Simulation summary

CuAuLa₂ in P4/mmm was studied in HSE06 (remark: without LO-TO splitting), where its highest optical phonon frequency at Γ equals 113 1/cm.
Within r²SCAN, WBaSe₄ in I4₁/amd (remark: without LO-TO splitting) is found to have a highest optical phonon frequency at Γ of 321 1/cm.
RbCsGeBr₄ in I4mm (ε_biax = +2% in the (110) plane) was studied in r²SCAN (remark: without LO-TO splitting), where its highest optical phonon frequency at Γ equals 128 1/cm.
monoclinic Ag₂CO₃ (ε_biax = +1.5% in the (010) plane) was studied in r²SCAN (remark: without LO-TO splitting), where its highest optical phonon frequency at Γ equals 1514 1/cm.
Within PET-MAD-S 1.6+D3(BJ) (machine-learned potential), YTeBr in Pmmn (+2% biaxial strain in the (001) plane, other dimensions held) (remark: without LO-TO splitting) is found to have a highest optical phonon frequency at Γ of 189 1/cm.
VWAuPt in Pmmm (on the lattice of VWRhPt) was studied in PBEsol (remark: without LO-TO splitting), where its highest optical phonon frequency at Γ equals 257 1/cm.
W₂TiZrSi₂ in P4mm was studied in PET-MAD-S 1.6 (machine-learned potential) (remark: without LO-TO splitting), where its highest optical phonon frequency at Γ equals 411 1/cm.
WGe₂ in I4/mmm (+0.5% [110] uniaxial strain) was studied in PBEsol (remark: without LO-TO splitting), where its highest optical phonon frequency at Γ equals 269 1/cm.
TaTi2Mo3 in P4/mmm was studied in HSE06 (remark: without LO-TO splitting), where its highest optical phonon frequency at Γ equals 256 1/cm.
CoZr₃ in Cmcm (under +0.75% shear between [010] and [001]) was studied in PET-OMAD-S (machine-learned potential) (remark: without LO-TO splitting), where its highest optical phonon frequency at Γ equals 212 1/cm.
Li₃FrS₂ in P3̄m1 was studied in PBEsol (remark: without LO-TO splitting), where its highest optical phonon frequency at Γ equals 666 1/cm.
Within PBEsol, TiLaNO₂ in I2₁2₁2₁ (remark: without LO-TO splitting) is found to have a highest optical phonon frequency at Γ of 849 1/cm.
Within BEEF-vdW, LaMgNO in Pmc2₁ (remark: without LO-TO splitting) is found to have a highest optical phonon frequency at Γ of 504 1/cm.
ScZnPO in R-3m was studied in MACE-MPA-0+D3(BJ) (machine-learned potential) (remark: without LO-TO splitting), where its highest optical phonon frequency at Γ equals 480 1/cm.
Ga₂CuAsS₂ in I4̄m2 (-1% [100] uniaxial strain) was studied in HSE06 (remark: without LO-TO splitting), where its highest optical phonon frequency at Γ equals 355 1/cm.
Within r²SCAN, BaAuPb3 in I4mm (remark: without LO-TO splitting) is found to have a highest optical phonon frequency at Γ of 121 1/cm.
Within PBEsol, Ti4ZnInN2 in P-6m2 (remark: without LO-TO splitting) is found to have a highest optical phonon frequency at Γ of 614 1/cm.
PdAl2 in Fm-3m was studied in PET-OMAD-S (machine-learned potential) (remark: without LO-TO splitting), where its highest optical phonon frequency at Γ equals 278 1/cm.
Within PBEsol, ZnRhV in P4/nmm (ε_biax = -3% in the (001) plane) (remark: without LO-TO splitting) is found to have a highest optical phonon frequency at Γ of 350 1/cm.
Cu₃Li in Pm3̄m (under +2.4% shear between [110] and [001]) was studied in vdW-DF2 (remark: without LO-TO splitting), where its highest optical phonon frequency at Γ equals 356 1/cm.
Within HSE06, Cd₄MgSe₅ in R3m (ε_biax = +2.4% in the (0001) plane, all other strains zero) (remark: without LO-TO splitting) is found to have a highest optical phonon frequency at Γ of 286 1/cm.
VWC₂ in P6̄ was studied in PET-OMat-S (machine-learned potential) (remark: without LO-TO splitting), where its highest optical phonon frequency at Γ equals 799 1/cm.
As₃AlN₃P in P3m1 was studied in r²SCAN (remark: without LO-TO splitting), where its highest optical phonon frequency at Γ equals 644 1/cm.
PbCdBe₂Se₄ in I4̄ was studied in HSE06 (remark: without LO-TO splitting), where its highest optical phonon frequency at Γ equals 468 1/cm.
Hf2Ti2O in P4/mmm (+2% uniaxial strain along [110], other dimensions held) was studied in r²SCAN (remark: doubtful; without LO-TO splitting), where its highest optical phonon frequency at Γ equals 466 1/cm.
CuAgBa₂ in R3m was studied in PBEsol (remark: without LO-TO splitting), where its highest optical phonon frequency at Γ equals 152 1/cm.
HfZrS3Te in P3m1 (+0.75% biaxial strain in the (0001) plane) was studied in rVV10 (remark: without LO-TO splitting), where its highest optical phonon frequency at Γ equals 309 1/cm.
AlRu₂Nb in Fm3̄m was studied in rev-vdW-DF2 (remark: without LO-TO splitting), where its highest optical phonon frequency at Γ equals 300 1/cm.
Within PET-OMat-S (machine-learned potential), VP in I4₁md (remark: without LO-TO splitting) is found to have a highest optical phonon frequency at Γ of 396 1/cm.
In₅P₂Sb₃ in I4̄m2 was studied in r²SCAN (remark: without LO-TO splitting), where its highest optical phonon frequency at Γ equals 291 1/cm.
Pt₂W in I4/mmm was studied in HSE06 (remark: without LO-TO splitting), where its highest optical phonon frequency at Γ equals 184 1/cm.
Al₂In₂AsSb₃ in P4̄m2 was studied in PBEsol (remark: without LO-TO splitting), where its highest optical phonon frequency at Γ equals 326 1/cm.